Formula  Case  Functional  Remark  Result
ferroelectric Pca2_1 Hf<sub>0.5</sub>Zr<sub>0.5</sub>O<sub>2</sub>(001) film sandwiched between W(110) electrodes under short-circuit conditions  8 cation planes thick, ordered alloy, bcc W strained to fit the film, abrupt single-domain model, polarization counted from cubic fluorite, with Ti in place of all the outermost cations at its top interface  PBEsol on r²SCAN+rVV10 geometries  not checked against measurements  up-minus-down polarization difference in n-type SBH, averaged over both electrodes -0.05 eV; ΔE (P<sub>up</sub> state minus P<sub>down</sub> state) -0.54 J m-2
ferroelectric Pca2_1 Hf<sub>0.5</sub>Zr<sub>0.5</sub>O<sub>2</sub>(111) film sandwiched between Ru(0001) electrodes under short-circuit conditions  6 cation planes thick, ordered alloy, hcp Ru strained to fit the film, abrupt single-domain model, polarization counted from cubic fluorite, with Nb in place of all the outermost cations and 1/2 O added for each outermost cation at its top interface  PBEsol on r²SCAN+rVV10 geometries  not checked against measurements  up-minus-down polarization difference in n-type SBH, averaged over both electrodes 0.10 eV; ΔE (P<sub>up</sub> state minus P<sub>down</sub> state) -0.48 J m-2
ferroelectric Pca2_1 Hf<sub>0.5</sub>Zr<sub>0.5</sub>O<sub>2</sub>(001) film sandwiched between Mo(110) electrodes under short-circuit conditions  8 cation planes thick, ordered alloy, bcc Mo strained to fit the film, abrupt single-domain model, polarization counted from cubic fluorite, with W in place of all the outermost cations and 1 O added for each outermost cation at its top interface  r²SCAN+rVV10  not checked against measurements  up-minus-down polarization difference in n-type SBH, averaged over both electrodes -0.31 eV; ΔE (P<sub>up</sub> state minus P<sub>down</sub> state) -0.49 J m-2; top-electrode voltage that equalises the energies of the two polarisation states (to first order) 0.50 V